Simulation summary

Q: What does r²SCAN+U give for CaScCr2O8 [#119]?
A: The density of states at the Fermi level is 0.15 per eV per atom.

Task: estimate the r2SCAN result for La2Pd4AgSb3 [#115].
Answer: 4d orbital population per Ag atom (occupied states) 9.8, mean energy of the filled silver 4d states measured from the Fermi level -4.84 eV, 5s orbital population per Sb atom (occupied states) 1.5, mean energy of the filled antimony 5s states measured from the Fermi level -10.05 eV, 5p orbital population per Sb atom (occupied states) 3.5 and mean energy of the filled antimony 5p states measured from the Fermi level -3.39 eV

Q: What does HSE06 give for Ta4VS8 [#194]?
A: The calculated VBM–CBM gap is 0.00 eV.

Q: What does r²SCAN+U+rVV10 give for FrMnBr3 [P63/mmc]?
A: The K/G is 1.96, the speed of longitudinal sound waves is 2.39 km s⁻¹, the sound velocity v_T (shear mode) is 1.32 km s⁻¹, the Debye-averaged speed of sound is 1.47 km s⁻¹, the Debye temperature is 136 K and the minimum phonon thermal conductivity is 0.27 W/m·K.

Q: What does r2SCAN give for K3EuGe2O7 [#194]?
A: The in-plane electron effective mass m*_ab is 7.7 m_e and the electron m* (∥ c) is 5.3 m_e.

Q: What does HSE06 give for Gd2ZnO4 [#12]?
A: The calculated VBM–CBM gap is 4.58 eV.

Task: estimate the r2SCAN result for Ta2Fe3Pt4 [C2/m].
Answer: ρ × λ (worst axis) 21.8 ×10⁻¹⁶ Ω m² and transport spin polarization P_t 1 %

Q: What does r²SCAN+rVV10 give for Sr2RhIrGe2 [#72]?
A: The N(E_F) with SOC is 0.47 per eV per atom.

Q: What does r²SCAN+rVV10 shifted to the HSE06 gap give for C19H20O4 [#1]?
A: The refractive index at 589 nm at 42° to the c axis is 1.58, the refractive index at 589 nm in a direction 28° from the a axis is 1.74 and the refractive index at 589 nm in a direction 38° from the b axis is 1.84.

Q: What does r²SCAN+U give for RbBa2Mn2F11 [#139]?
A: The average Bader charge of Rb is 0.95 e, the average Bader charge of Ba is 1.74 e, the average Bader charge of Mn is 2.02 e and the average Bader charge of F is -0.77 e.

Q: What does r2SCAN give for Y2Sc2Si2O [#139] (remark: metallic, and in good metals electrons carry most of the heat)?
A: The K/G is 1.50, the speed of longitudinal sound waves is 6.76 km s⁻¹, the sound velocity v_T (shear mode) is 4.02 km s⁻¹, the Debye-averaged speed of sound is 4.45 km s⁻¹, the Debye temperature is 492 K and the minimum phonon thermal conductivity is 1.1 W/m·K.

Q: What does r2SCAN give for Mg2Pd2CuZn5 [#127]?
A: The real permittivity ε′ at 633 nm is -22 and the imaginary part of the dielectric function at 633 nm is 13.

Q: What does HSE06 give for Na3EuF7 [#8]?
A: The calculated E_g^dir is 1.38 eV.

Q: What does r2SCAN give for NaPbGaF6 [#149]?
A: The EFG V_zz (Ga) is 0.41 ×10²¹ V/m², the Ga quadrupolar asymmetry parameter η_Q is 0.00, the absolute value of eQV_zz/h at the gallium nucleus is 1.69 MHz, the max. NQR freq. (Ga) is 0.843 MHz, the EFG V_zz (F) is 9.29 ×10²¹ V/m² and the F quadrupolar asymmetry parameter η_Q is 0.32.

Q: What does r2SCAN give for HfPt4Al3 [#166]?
A: The real permittivity ε′ at 633 nm is -9.6 and the imaginary part of the dielectric function at 633 nm is 17.

Q: What does r2SCAN give for BiSc2NpO8 [#65]?
A: The net magnetic moment μ is 0.00 μ_B/atom.

Q: What does r²SCAN+rVV10 give for Ba2Ni2Zn [#166]?
A: The average atomic basin volume of barium from Bader analysis is 42.9 Å^3, the average atomic basin volume of nickel from Bader analysis is 17.7 Å^3 and the average atomic basin volume of zinc from Bader analysis is 17.7 Å^3.

Task: estimate the r2SCAN result for Ni4Pt5 [#139].
Answer: B_0 230 GPa

Task: estimate the r2SCAN result for Ho2ReO5 [#87] (remark: 4f levels left out).
Answer: E_hull 19 meV/atom, crystallographic density D_x 9.63 g/cc and heat of formation with spin-orbit effects included -3.091 eV/atom

Q: What does r²SCAN+U give for LiNpF6 [C2/m]?
A: The E_hull is 0.0 meV/atom and the crystallographic density D_x is 4.81 g/cc.

Task: estimate the r2SCAN result for PtZn5 [#12].
Answer: average atomic basin volume of platinum from Bader analysis 20.4 Å^3 and average atomic basin volume of zinc from Bader analysis 12.7 Å^3

Task: estimate the r²SCAN+rVV10 result for BaCuSn2Se4 [Cmcm].
Answer: absolute value of eQV_zz/h at the copper nucleus 12.6 MHz, max. NQR freq. (Cu) 6.34 MHz, EFG V_zz (Sn) -2.75 ×10²¹ V/m² and Sn quadrupolar asymmetry parameter η_Q 0.48

Q: What does r²SCAN+U give for Cu3Fe2(SeO3)6 [#14]?
A: The Se–O nearest-neighbor distance is 1.68 Å, the Cu–O nearest-neighbor distance is 1.91 Å and the Fe–O nearest-neighbor distance is 1.98 Å.

Q: What does r2SCAN give for LaOsGe3 [#107]?
A: The 4s orbital population per Ge atom (occupied states) is 1.4, the mean energy of the filled germanium 4s states measured from the Fermi level is -8.61 eV, the 4p orbital population per Ge atom (occupied states) is 2.6 and the mean energy of the filled germanium 4p states measured from the Fermi level is -3.30 eV.